{"formula": "IrNi", "sg": "I4₁/amd", "case": "(100) surface, 5.4 Å film", "xc": "vdW-DF-C09", "density of states within about 0.2 eV of the Fermi energy [states/eV per atom]": 1.708}
{"formula": "CaZnIn₄", "sg": "Cmcm", "case": "(110) surface, 4.3 Å film", "xc": "DFT (LDA)", "density of states within about 0.2 eV of the Fermi energy [states/eV per atom]": 0.501}
{"formula": "Cr₄Al", "sg": "I4/m", "xc": "PBEsol+SOC", "density of states within about 0.2 eV of the Fermi energy [states/eV per atom]": 0.641}
{"formula": "La₃GaO", "sg": "P4/mmm", "case": "(110) surface, 5.3 Å film", "xc": "hybrid DFT (HSE06)", "density of states within about 0.2 eV of the Fermi energy [states/eV per atom]": 0.612}
{"formula": "Mg2Ru2Sn", "case": "(100) film, about 10 Å thick (on the ordered crystal's own axes)", "xc": "HISS", "remark": "doubtful: the cells may be in different spin or electronic states, so their differences needn't come from the stated change", "density of states within about 0.2 eV of the Fermi energy [states/eV per atom]": 0.402}
{"formula": "Hf₂IrCo₂", "sg": "P4/mbm", "case": "(101) surface, 9.1 Å film", "xc": "DFT-PBEsol", "remark": "doubtful", "density of states within about 0.2 eV of the Fermi energy [states/eV per atom]": 0.897}
{"formula": "LaAuCu2", "sg": "R3m", "xc": "hybrid DFT (HSE06)", "density of states within about 0.2 eV of the Fermi energy [states/eV per atom]": 0.524, "Fermi velocity averaged over the Fermi surface [10⁵ m/s]": 5.164}
{"formula": "SrPd2InSn", "case": "(100) film, about 9 Å thick (on the ordered crystal's own axes), with Pb for the outermost Sn", "xc": "DFT-PBEsol", "density of states within about 0.2 eV of the Fermi energy [states/eV per atom]": 0.587}
{"formula": "AlSn₄", "sg": "Ccce", "case": "(001) surface, 6.6 Å film", "xc": "EV93", "density of states within about 0.2 eV of the Fermi energy [states/eV per atom]": 0.569}
{"formula": "Ta2NbAl2", "case": "(100) film, about 14 Å thick (on the ordered crystal's own axes), with In for the outermost Al", "xc": "hybrid DFT (HSE06)", "density of states within about 0.2 eV of the Fermi energy [states/eV per atom]": 0.419}
{"formula": "TiTa8", "sg": "I4/mmm", "case": "(100) surface, 19.6 Å film", "xc": "DFT-PBEsol", "density of states within about 0.2 eV of the Fermi energy [states/eV per atom]": 1.224}
{"formula": "Tc₂P₃", "case": "thin (100)-oriented layer, about 10 Å thick", "xc": "DFT (LDA)", "density of states within about 0.2 eV of the Fermi energy [states/eV per atom]": 0.513}
{"formula": "SrAg2SbAs", "sg": "P4/nmm", "case": "(100) surface, 6.9 Å film", "xc": "DFT-PBEsol", "remark": "doubtful", "density of states within about 0.2 eV of the Fermi energy [states/eV per atom]": 0.523}
{"formula": "YScPt", "sg": "P6̄2m", "case": "(101̄0) surface, 6.1 Å film", "xc": "hybrid DFT (HSE06)", "density of states within about 0.2 eV of the Fermi energy [states/eV per atom]": 1.008}
{"formula": "Rh₂NiZn₃", "sg": "P3̄m1", "case": "(101̄0) surface, 3.6 Å film", "xc": "hybrid DFT (HSE06)", "density of states within about 0.2 eV of the Fermi energy [states/eV per atom]": 0.368}
{"formula": "LaOsGe₃", "sg": "I4mm", "xc": "rMS-RPBEl", "density of states within about 0.2 eV of the Fermi energy [states/eV per atom]": 0.373}